formula  system  method  calculated energy band gap [eV]
Sc-Pt-In compound ScPt2In  (110) thin film, approximately 9 Å thick, with Ga on the outermost In sites  DFT (PBEsol)  0.0